{"compound": "melt-quenched amorphous InGaZnO₄ (quench rate 270 K/ps)", "system": "O atom (bonded to 1 In and 2 Ga at 1.82 to 2.04 Å), sample 8, generated by quenching, no defect introduced", "method": "LAK on r2SCAN geometries", "remark": "such values missed their lab check; a learned potential made the glass", "quadrupole coupling C_Q of ¹⁷O [MHz]": 4.37}
{"compound": "amorphous Ga₂O₃", "system": "O atom (bonded to 3 Ga at 1.83 to 1.95 Å), sample 2, generated by quenching, no defect introduced", "method": "r2SCAN", "remark": "such values missed their lab check; a learned potential made the glass", "quadrupole coupling C_Q of ¹⁷O [MHz]": 6.82, "field-gradient asymmetry η": 0.32}